Compound	System	Functional	Remark	⟨ECoN⟩ of Nb	Mean Nb–ligand bond length [Å]	Average Bader effective charge of Nb [e]	Mean number of cations bound to N	Mean N–ligand bond length [Å]	Average Bader effective charge of N [e]
polar o-phase (Pca21) HfO2 (001) film with 6 layers of metal ions and vacuum on both sides	polar axis c, 1×2 cell, with 2 × (OH⁻ added on the positive face and H⁺ added on the negative face), doped with 1 Nb for Hf and 1 N for O per 52 Å² cell, dopants in the middle layers	r²SCAN+rVV10	not checked against measurements	5.9	2.036	2.75	4	2.140	-1.57